First-principles data

Within r²SCAN, cubic cadmium telluride (CdTe) (F4̄3m) (under uniaxial compression along [111], all other stress components relaxed) (remark: past the first instability in r2SCAN) is found to have a transverse strain perpendicular to the loading direction and to [11̄0] at 26% compressive strain of 7.7 %, a transverse strain perpendicular to the loading direction and to [11̄0] at 28% compressive strain of 8.2 % and a transverse strain perpendicular to the loading direction and to [11̄0] at 30% compressive strain of 8.7 %.

Within r²SCAN, hexagonal zinc sulfide (ZnS) (P6₃mc) (WZ, [21̄1̄0] tension, other σ_ij = 0) is found to have a lateral strain ε_lat parallel to [0001] at 15% axial extension of -3.1 %, a lateral strain ε_lat parallel to [0001] at 17.5% axial extension of -3.9 %, a lateral strain ε_lat parallel to [0001] at 20% axial extension of -4.6 %, a lateral strain ε_lat parallel to [0001] at 22.5% axial extension of -5.3 %, a lateral strain ε_lat parallel to [0001] at 25% axial extension of -5.9 % and a lateral strain ε_lat parallel to [0001] at 27.5% axial extension of -6.6 %.

Within r²SCAN, TiAl (P4/mmm) (L10 structure, in compression along [001], other stresses relaxed) is found to have a transverse strain perpendicular to the loading direction and to [100] at 0.8% compressive strain of 0.3 %, a transverse strain perpendicular to the loading direction and to [100] at 2% compressive strain of 0.7 %, a transverse strain perpendicular to the loading direction and to [100] at 4% compressive strain of 1.4 %, a transverse strain perpendicular to the loading direction and to [100] at 6% compressive strain of 2.2 %, a transverse strain perpendicular to the loading direction and to [100] at 8% compressive strain of 3.1 % and a transverse strain perpendicular to the loading direction and to [100] at 10% compressive strain of 4.0 %.

cubic indium phosphide (InP) (F4̄3m) (relaxed [100] tensile loading at a fixed hydrostatic pressure of 4 GPa, with the pressurized crystal as the stress and strain reference) was studied in r²SCAN (remark: past the first instability in r2SCAN), where its lateral strain ε_lat parallel to [010] at 25% axial extension equals -6.9 %.

Within r²SCAN, GaSb (F-43m) (under a constant hydrostatic pressure of 4 GPa, in tension along [111], other stresses relaxed, stress and strain counted from the hydrostatic state) is found to have a lateral strain ε_lat parallel to [11̄0] at 15% axial extension of -2.4 %, a lateral strain ε_lat parallel to [11̄0] at 17.5% axial extension of -2.6 %, a lateral strain ε_lat parallel to [11̄0] at 20% axial extension of -2.9 %, a lateral strain ε_lat parallel to [11̄0] at 22.5% axial extension of -3.1 % and a lateral strain ε_lat parallel to [11̄0] at 25% axial extension of -3.4 %.

Within r²SCAN, an ordered alloy with Pb on 1 of 16 Cu sites in Cu (Fm-3m) (neutral Cu15Pb cell of symmetry Im-3m, in tension along [110], other stresses relaxed) is found to have a transverse strain perpendicular to the loading direction and to [001] at 10% tensile strain of 3.2 %.

Ordered Co-for-Ru substitution (1 per 16 Ru sites) in ruthenium (Ru) (P6₃/mmc) (neutral Ru₁₅Co supercell, space group P6̄m2, uniaxial tension along [0001], all other stress components relaxed) was studied in r²SCAN, where its lateral strain ε_lat parallel to [21̄1̄0] at 1% axial extension equals -0.2 %, its lateral strain ε_lat parallel to [21̄1̄0] at 2.5% axial extension equals -0.5 %, its lateral strain ε_lat parallel to [21̄1̄0] at 5% axial extension equals -0.9 %, its lateral strain ε_lat parallel to [21̄1̄0] at 7.5% axial extension equals -1.3 %, its lateral strain ε_lat parallel to [21̄1̄0] at 8.8% axial extension equals -1.5 % and its lateral strain ε_lat parallel to [21̄1̄0] at 9.3% axial extension equals -1.6 %.

hexagonal molybdenum disilicide (MoSi₂) (P6₂22) (C40 phase, under uniaxial tensile stress along [0001]) was studied in r²SCAN (remark: treated as a metal, though r2SCAN gives it a small gap; past the first instability in r2SCAN), where its transverse strain perpendicular to the loading direction and to [21̄1̄0] at 15% tensile strain equals -2.7 %, its transverse strain perpendicular to the loading direction and to [21̄1̄0] at 17.5% tensile strain equals -2.9 %, its transverse strain perpendicular to the loading direction and to [21̄1̄0] at 20% tensile strain equals -3.1 %, its transverse strain perpendicular to the loading direction and to [21̄1̄0] at 22.5% tensile strain equals -3.2 %, its transverse strain perpendicular to the loading direction and to [21̄1̄0] at 25% tensile strain equals -3.3 % and its transverse strain perpendicular to the loading direction and to [21̄1̄0] at 27.5% tensile strain equals -3.5 %.

Within r²SCAN, AlAs (F-43m) (in tension along [210], other stresses relaxed) is found to have a transverse strain perpendicular to the loading direction and to [001] at 15% tensile strain of -0.6 %, a transverse strain perpendicular to the loading direction and to [001] at 17.5% tensile strain of -0.4 %, a transverse strain perpendicular to the loading direction and to [001] at 20% tensile strain of -0.1 %, a transverse strain perpendicular to the loading direction and to [001] at 22.5% tensile strain of 0.2 %, a transverse strain perpendicular to the loading direction and to [001] at 25% tensile strain of 0.4 % and a transverse strain perpendicular to the loading direction and to [001] at 27.5% tensile strain of 0.6 %.

Within r²SCAN, ordered Au-for-Mo substitution (1 per 16 Mo sites) in molybdenum (Mo) (Im3̄m) (charge-neutral Mo₁₅Au cell with Pm-3m symmetry, uniaxial tensile loading along [100], all other stress components relaxed to zero) is found to have a transverse strain perpendicular to the loading direction and to [010] at 12.5% tensile strain of -3.9 % and a transverse strain perpendicular to the loading direction and to [010] at 15% tensile strain of -4.9 %.

Within r²SCAN, hexagonal tungsten carbide (WC) (P6̄m2) (WC-type phase, compressed in the [21̄1̄0] direction under uniaxial stress conditions) (remark: the structure may change to another form before the highest stress; past the first instability in r2SCAN) is found to have a lateral strain in the [0001] direction at 22% axial compression of 8.3 %, a lateral strain in the [0001] direction at 23% axial compression of 9.9 %, a lateral strain in the [0001] direction at 24% axial compression of 11.5 %, a lateral strain in the [0001] direction at 26% axial compression of 13.4 %, a lateral strain in the [0001] direction at 28% axial compression of 14.6 % and a lateral strain in the [0001] direction at 30% axial compression of 16.9 %.

Within r²SCAN, NbN (Fm-3m) (in tension along [221], other stresses relaxed) (remark: in r2SCAN the structure is unstable, or nearly so, even before it's strained) is found to have a lateral strain ε_lat parallel to [11̄0] at 1% axial extension of -0.6 %, a lateral strain ε_lat parallel to [11̄0] at 2.5% axial extension of -1.3 %, a lateral strain ε_lat parallel to [11̄0] at 5% axial extension of -2.5 %, a lateral strain ε_lat parallel to [11̄0] at 6.2% axial extension of -3.2 %, a lateral strain ε_lat parallel to [11̄0] at 7.5% axial extension of -4.0 % and a lateral strain ε_lat parallel to [11̄0] at 8.1% axial extension of -4.5 %.

cubic ruthenium monosilicide (RuSi) (Pm3̄m) (relaxed [100] tensile loading at a fixed hydrostatic pressure of 4 GPa, with the pressurized crystal as the stress and strain reference) was studied in r²SCAN, where its transverse strain perpendicular to the loading direction and to [010] at 1% tensile strain equals -0.2 %, its transverse strain perpendicular to the loading direction and to [010] at 2.5% tensile strain equals -0.5 %, its transverse strain perpendicular to the loading direction and to [010] at 5% tensile strain equals -1.0 % and its transverse strain perpendicular to the loading direction and to [010] at 7.5% tensile strain equals -1.6 %.

Within r²SCAN, orthorhombic palladium monosilicide (PdSi) (Pnma) (isostructural with MnP, axes chosen so that b < a < c, pulled parallel to [100], only the axial stress nonzero) is found to have a lateral strain ε_lat parallel to [010] at 1% axial extension of -0.6 %, a lateral strain ε_lat parallel to [010] at 2.5% axial extension of -1.8 %, a lateral strain ε_lat parallel to [010] at 5% axial extension of -4.1 %, a lateral strain ε_lat parallel to [010] at 7.5% axial extension of -5.8 %, a lateral strain ε_lat parallel to [010] at 10% axial extension of -8.0 % and a lateral strain ε_lat parallel to [010] at 12.5% axial extension of -9.8 %.

cubic potassium tantalate (KTaO₃) (Pm3̄m) (cubic perovskite, uniaxial tension along [110], lateral stresses relaxed) was studied in r²SCAN (remark: run without spin, though a magnetic state lies lower at the highest stress; past the first instability in r2SCAN), where its lateral strain ε_lat parallel to [001] at 45% axial extension equals -3.0 %.

Ordered N-for-As substitution (1 per 8 As sites) in gallium arsenide (GaAs) (F4̄3m) (neutral Ga₈As₇N supercell, space group F4̄3m, uniaxial tension along [111], all other stress components relaxed) was studied in r²SCAN, where its transverse strain perpendicular to the loading direction and to [11̄0] at 1% tensile strain equals -0.2 %, its transverse strain perpendicular to the loading direction and to [11̄0] at 2.5% tensile strain equals -0.5 %, its transverse strain perpendicular to the loading direction and to [11̄0] at 3.8% tensile strain equals -0.6 %, its transverse strain perpendicular to the loading direction and to [11̄0] at 4.4% tensile strain equals -0.7 %, its transverse strain perpendicular to the loading direction and to [11̄0] at 5% tensile strain equals -0.8 % and its transverse strain perpendicular to the loading direction and to [11̄0] at 6.2% tensile strain equals -1.0 %.

tetragonal niobium trialuminide (NbAl₃) (I4/mmm) (D022 structure, uniaxial tension along [001] at a constant hydrostatic tension of 2 GPa, all other stress components relaxed, stress and strain measured from the hydrostatic state) was studied in r²SCAN, where its lateral strain ε_lat parallel to [100] at 1% axial extension equals -0.1 %, its lateral strain ε_lat parallel to [100] at 2.5% axial extension equals -0.3 %, its lateral strain ε_lat parallel to [100] at 5% axial extension equals -0.5 %, its lateral strain ε_lat parallel to [100] at 7.5% axial extension equals -0.7 %, its lateral strain ε_lat parallel to [100] at 10% axial extension equals -0.8 % and its lateral strain ε_lat parallel to [100] at 12.5% axial extension equals -0.9 %.

Within r²SCAN, cubic cobalt disilicide (CoSi₂) (Fm3̄m) (cubic fluorite phase, [211] tensile loading, zero lateral and shear stresses) is found to have a transverse strain perpendicular to the loading direction and to [011̄] at 1% tensile strain of -0.2 %, a transverse strain perpendicular to the loading direction and to [011̄] at 2.5% tensile strain of -0.4 %, a transverse strain perpendicular to the loading direction and to [011̄] at 5% tensile strain of -0.5 % and a transverse strain perpendicular to the loading direction and to [011̄] at 7.5% tensile strain of -0.3 %.

An ordered alloy with Cl on 1 of 8 N sites in TiN (Fm-3m) (neutral Ti8N7Cl cell of symmetry Fm-3m, in tension along [100], other stresses relaxed) was studied in r²SCAN, where its transverse strain perpendicular to the loading direction and to [010] at 1% tensile strain equals -0.2 %, its transverse strain perpendicular to the loading direction and to [010] at 2.5% tensile strain equals -0.4 %, its transverse strain perpendicular to the loading direction and to [010] at 5% tensile strain equals -0.8 %, its transverse strain perpendicular to the loading direction and to [010] at 7.5% tensile strain equals -1.2 %, its transverse strain perpendicular to the loading direction and to [010] at 10% tensile strain equals -1.6 % and its transverse strain perpendicular to the loading direction and to [010] at 12.5% tensile strain equals -1.9 %.

cubic rhodium (Rh) (Fm3̄m) (relaxed [111] tensile loading at a fixed hydrostatic pressure of 4 GPa, with the pressurized crystal as the stress and strain reference) was studied in r²SCAN (remark: run without spin, though a magnetic state lies lower at the highest stress; past the first instability in r2SCAN), where its lateral strain ε_lat parallel to [11̄0] at 10% axial extension equals -1.7 %, its lateral strain ε_lat parallel to [11̄0] at 12.5% axial extension equals -2.0 %, its lateral strain ε_lat parallel to [11̄0] at 15% axial extension equals -2.3 %, its lateral strain ε_lat parallel to [11̄0] at 17.5% axial extension equals -2.6 %, its lateral strain ε_lat parallel to [11̄0] at 20% axial extension equals -2.9 % and its lateral strain ε_lat parallel to [11̄0] at 22.5% axial extension equals -3.1 %.

Mo5Si3 (I4/mcm) (W5Si3-type structure, in tension along [001], other stresses relaxed) was studied in r²SCAN (remark: past the first instability in r2SCAN), where its transverse strain perpendicular to the loading direction and to [100] at 40% tensile strain equals -6.6 %, its transverse strain perpendicular to the loading direction and to [100] at 42.5% tensile strain equals -6.8 % and its transverse strain perpendicular to the loading direction and to [100] at 45% tensile strain equals -7.1 %.

Within r2SCAN+rVV10, hexagonal tungsten disulfide (WS₂) (P6₃/mmc) (2H phase, stretched in the [101̄0] direction, transverse and shear stresses relaxed) is found to have a transverse strain perpendicular to the loading direction and to [1̄21̄0] at 15% tensile strain of -2.5 %, a transverse strain perpendicular to the loading direction and to [1̄21̄0] at 17.5% tensile strain of -2.8 %, a transverse strain perpendicular to the loading direction and to [1̄21̄0] at 20% tensile strain of -3.1 %, a transverse strain perpendicular to the loading direction and to [1̄21̄0] at 22.5% tensile strain of -3.5 %, a transverse strain perpendicular to the loading direction and to [1̄21̄0] at 25% tensile strain of -3.8 % and a transverse strain perpendicular to the loading direction and to [1̄21̄0] at 27.5% tensile strain of -4.1 %.

Within r²SCAN, cubic scandium trialuminide (Al₃Sc) (Pm3̄m) (L1₂ structure, uniaxial-stress compression along [111]) (remark: past the first instability in r2SCAN) is found to have a transverse strain perpendicular to the loading direction and to [11̄0] at 14% compressive strain of 4.2 %, a transverse strain perpendicular to the loading direction and to [11̄0] at 16% compressive strain of 5.6 %, a transverse strain perpendicular to the loading direction and to [11̄0] at 18% compressive strain of 7.4 %, a transverse strain perpendicular to the loading direction and to [11̄0] at 19% compressive strain of 8.2 %, a transverse strain perpendicular to the loading direction and to [11̄0] at 20% compressive strain of 9.3 % and a transverse strain perpendicular to the loading direction and to [11̄0] at 22% compressive strain of 13.1 %.

Within r²SCAN, ordered Au-for-W substitution (1 per 16 W sites) in tungsten (W) (Im3̄m) (charge-neutral W₁₅Au cell with Pm-3m symmetry, uniaxial tensile loading along [100], all other stress components relaxed to zero) is found to have a transverse strain perpendicular to the loading direction and to [010] at 1% tensile strain of -0.3 %, a transverse strain perpendicular to the loading direction and to [010] at 2.5% tensile strain of -0.8 %, a transverse strain perpendicular to the loading direction and to [010] at 5% tensile strain of -1.5 %, a transverse strain perpendicular to the loading direction and to [010] at 7.5% tensile strain of -2.3 %, a transverse strain perpendicular to the loading direction and to [010] at 10% tensile strain of -3.2 % and a transverse strain perpendicular to the loading direction and to [010] at 12.5% tensile strain of -4.1 %.

cubic vanadium nitride (VN) (Fm3̄m) (under uniaxial tension along [111], all other stress components relaxed) was studied in r²SCAN (remark: in r2SCAN the structure is unstable, or nearly so, even before it's strained), where its lateral strain ε_lat parallel to [11̄0] at 15% axial extension equals -4.6 %, its lateral strain ε_lat parallel to [11̄0] at 17.5% axial extension equals -5.2 %, its lateral strain ε_lat parallel to [11̄0] at 20% axial extension equals -5.7 %, its lateral strain ε_lat parallel to [11̄0] at 22.5% axial extension equals -6.1 %, its lateral strain ε_lat parallel to [11̄0] at 25% axial extension equals -6.6 % and its lateral strain ε_lat parallel to [11̄0] at 27.5% axial extension equals -7.0 %.

Within r²SCAN, tetragonal magnesium fluoride (MgF₂) (P4₂/mnm) (rutile-type, [001] uniaxial tension, all other stress components relaxed) is found to have a lateral strain ε_lat parallel to [100] at 15% axial extension of -3.5 % and a lateral strain ε_lat parallel to [100] at 17.5% axial extension of -4.0 %.

NaCl (Fm-3m) (in tension along [100], other stresses relaxed) was studied in r²SCAN, where its lateral strain ε_lat parallel to [010] at 9.4% axial extension equals -1.2 % and its lateral strain ε_lat parallel to [010] at 10% axial extension equals -1.3 %.

cubic palladium (Pd) (Fm3̄m) (under uniaxial tension along [111], all other stress components relaxed) was studied in r²SCAN (remark: a lower, probably false magnetic state was set aside; past the first instability in r2SCAN), where its transverse strain perpendicular to the loading direction and to [11̄0] at 22.5% tensile strain equals -3.8 %, its transverse strain perpendicular to the loading direction and to [11̄0] at 25% tensile strain equals -4.0 %, its transverse strain perpendicular to the loading direction and to [11̄0] at 27.5% tensile strain equals -4.1 %, its transverse strain perpendicular to the loading direction and to [11̄0] at 30% tensile strain equals -4.2 %, its transverse strain perpendicular to the loading direction and to [11̄0] at 32.5% tensile strain equals -4.3 % and its transverse strain perpendicular to the loading direction and to [11̄0] at 35% tensile strain equals -4.4 %.

Within r²SCAN, cubic niobium carbide (NbC) (Fm3̄m) (under uniaxial tension along [100], all other stress components relaxed) (remark: past the first instability in r2SCAN) is found to have a transverse strain perpendicular to the loading direction and to [010] at 7.5% tensile strain of -1.1 %, a transverse strain perpendicular to the loading direction and to [010] at 10% tensile strain of -1.4 %, a transverse strain perpendicular to the loading direction and to [010] at 12.5% tensile strain of -1.6 %, a transverse strain perpendicular to the loading direction and to [010] at 15% tensile strain of -1.9 %, a transverse strain perpendicular to the loading direction and to [010] at 17.5% tensile strain of -2.2 % and a transverse strain perpendicular to the loading direction and to [010] at 20% tensile strain of -2.4 %.

Within r²SCAN, tetragonal tin (Sn) (I4₁/amd) (β-Sn-type lattice, uniaxial tension in the [110] direction, transverse and shear stresses relaxed) is found to have a transverse strain perpendicular to the loading direction and to [001] at 15% tensile strain of -6.0 %.